First-principles data

With rev-vdW-DF2, we obtain for SAsF3 (Pnma) (remark: doubtful: it relaxed to a cell whose proportions differ from the given one's by over 8%) a harmonic mean of the directional hole effective masses of 3.497 m_e.